formula	symmetry	theory	real part of the relative permittivity at 633 nm	imaginary part of the dielectric constant at a wavelength of 633 nm
CaIn2Sn2	Cmcm	DFT-r2SCAN	-27	21
HfTaMo	I4mm	DFT-r2SCAN	8.6	25
LaPdCuGe2	I-4m2	DFT-r2SCAN	0.14	12
Ag3Ga2Sn	Cmcm	DFT-r2SCAN	-24	21
Ba3In2Al2	C2/m	DFT-r2SCAN	0.22	12
Mg2Au3Zn4	C2/m	DFT-r2SCAN	-22	25
La5Ir3Ga2	I213	DFT-r2SCAN	6.5	17
Mg2PtZn	Cmcm	DFT-r2SCAN	-12	21
pyrite-type OsSe2	-	DFT-r2SCAN	24	7.0
Ca2Au6Zn9	P6/mmm	DFT-r2SCAN	-15	11
Ni9AlAs2	P4/mmm	DFT-r2SCAN	-17	29
La2CuN	Cmcm	DFT-r2SCAN	3.0	11